Calculated properties

compound, symmetry, system, method, remark, substitutional energy [eV]
Tl2ThLi2S4, "C2/m, #12", "Cl_S (next to 1 Li), 1/16 substitution", r2SCAN+rVV10, doubtful: it includes the strain energy of another functional's geometry, 0.57
SnCa2O4, "Pbam, #55", "Mo_Ca, 1/8 substitution", TM, doubtful: it includes the strain energy of another functional's geometry, 6.02
HfY2MgO6, "P21/c, #14", "F_O (site 3 of 3), 1/24 substitution", r2SCAN+D3(BJ)-ATM, doubtful: it includes the strain energy of another functional's geometry, 2.09
Bi2Al4O9, Pbam, "Ag substituting for Al (4-fold site), 1 in 8", SOGGA, -, 9.01
TiBa2O4, "P21/c, #14", "Lu_Ti, 1/4 substitution", PBEsol, -, 3.55
ScPt2, Fddd, "Zn substituting for Pt (next to 6 Pt and 6 Sc), 1 in 16", PBEsol, -, 0.89
BiAuOSe, "P21, #4", "As_Se (site 1 of 2), 1/8 substitution", HSE06, doubtful: it includes the strain energy of another functional's geometry, 1.33
H3Sn2PCO3Cl2, "P-1, #2", "As_P, 1/4 substitution", LDA, doubtful: it includes the strain energy of another functional's geometry, 3.44